{"compound": "the reaction Ru(Me-amd)* → Ru* + Me-amd* on Ru(0001)", "system": "Me-amd: N,N'-dimethylacetamidinate", "method": "harmonic transition-state theory on optB88-vdW//rev-vdW-DF2", "remark": "the same calculation in rev-vdW-DF2 missed its lab check on barriers", "log10 of the forward rate constant in s⁻¹ at 200 °C": 10.4, "log10 of the forward rate constant in s⁻¹ at 300 °C": 10.8, "log10 of the forward rate constant in s⁻¹ at 400 °C": 11.1, "log10 of the reverse reaction rate per site in s⁻¹ at unit coverages and 300 °C": 8.3}
{"compound": "the reaction Mo(N(CH3)2)3(NH2)* → Mo(N(CH3)2)3* + NH2* on Mo/N-terminated β-Mo2N(001)", "method": "harmonic transition-state theory on optB88-vdW//rev-vdW-DF2", "remark": "the same calculation in rev-vdW-DF2 missed its lab check on barriers", "log10 of the forward rate constant in s⁻¹ at 200 °C": 9.0, "log10 of the forward rate constant in s⁻¹ at 300 °C": 9.9, "log10 of the forward rate constant in s⁻¹ at 400 °C": 10.5, "log10 of the reverse reaction rate per site in s⁻¹ at unit coverages and 300 °C": 6.0}
{"compound": "Langmuir–Hinshelwood step MoOCl4* + SiH3* → MoOCl3* + SiH3Cl* on Mo(321)", "method": "harmonic transition-state theory on optB88-vdW//rev-vdW-DF2", "remark": "the same calculation in rev-vdW-DF2 missed its lab check on barriers; only an estimate, as no saddle converged; further bonds break past the saddle", "common logarithm of the rate constant of the forward reaction in s⁻¹ per site, at 200 °C and unit coverages": 6.3, "common logarithm of the rate constant of the forward reaction in s⁻¹ per site, at 300 °C and unit coverages": 7.5, "common logarithm of the rate constant of the forward reaction in s⁻¹ per site, at 400 °C and unit coverages": 8.3, "log10 of the reverse reaction rate per site in s⁻¹ at unit coverages and 300 °C": 8.5}
{"compound": "CH3OH* dissociation to CH3O* + H* at the (211) surface of rhodium", "method": "harmonic transition-state theory on RPBE//rev-vdW-DF2", "log10 of the forward rate constant in s⁻¹ at 200 °C": 7.1, "log10 of the forward rate constant in s⁻¹ at 300 °C": 8.1, "log10 of the forward rate constant in s⁻¹ at 400 °C": 8.8, "log10 of the reverse reaction rate per site in s⁻¹ at unit coverages and 300 °C": 4.1, "log₁₀ of the surface reaction probability per collision from the gas phase at 300 °C": -6.4}
{"compound": "reaction Ir(hfac)* → Ir* + hfac* on Ir(211)", "system": "hfac: hexafluoroacetylacetonate", "method": "harmonic transition-state theory on optB88-vdW//rev-vdW-DF2", "remark": "the same calculation in rev-vdW-DF2 missed its lab check on barriers; the barrier may be too low, as DFT didn't follow the whole path", "log10 of the forward rate constant in s⁻¹ at 200 °C": 6.2, "log10 of the forward rate constant in s⁻¹ at 300 °C": 7.4, "log10 of the forward rate constant in s⁻¹ at 400 °C": 8.3, "log10 of the reverse reaction rate per site in s⁻¹ at unit coverages and 300 °C": 6.9}
{"compound": "reaction MoOCl4* + Si* → MoOCl3* + SiCl* on Si-terminated hexagonal MoSi2(10-11)", "method": "harmonic transition-state theory on rev-vdW-DF2", "remark": "this method missed its lab check on barriers", "common logarithm of the rate constant of the forward reaction in s⁻¹ per site, at 200 °C and unit coverages": 6.0, "common logarithm of the rate constant of the forward reaction in s⁻¹ per site, at 300 °C and unit coverages": 7.3, "common logarithm of the rate constant of the forward reaction in s⁻¹ per site, at 400 °C and unit coverages": 8.2, "log10 of the reverse reaction rate per site in s⁻¹ at unit coverages and 300 °C": 0.8}
{"compound": "CHCHCHC* → CHCHC* + CH* on Ru/Si-terminated RuSi(110) with the CsCl structure", "method": "harmonic transition-state theory on r2SCAN+rVV10//rev-vdW-DF2", "remark": "the same calculation in rev-vdW-DF2 missed its lab check on barriers", "log10 of the forward rate constant in s⁻¹ at 200 °C": -3.2, "log10 of the forward rate constant in s⁻¹ at 300 °C": -0.3, "log10 of the forward rate constant in s⁻¹ at 400 °C": 1.7, "log10 of the reverse reaction rate per site in s⁻¹ at unit coverages and 300 °C": 2.5}
{"compound": "cleavage of bromine from surface-bound SiBrCH3, with SiCH3 and Br both staying adsorbed, on tetragonal WSi2(112) terminated by silicon", "method": "harmonic transition-state theory on rev-vdW-DF2", "remark": "this method missed its lab check on barriers", "log10 of the forward rate constant in s⁻¹ at 200 °C": 10.2, "log10 of the forward rate constant in s⁻¹ at 300 °C": 10.6, "log10 of the forward rate constant in s⁻¹ at 400 °C": 10.8, "log10 of the reverse reaction rate per site in s⁻¹ at unit coverages and 300 °C": 7.9}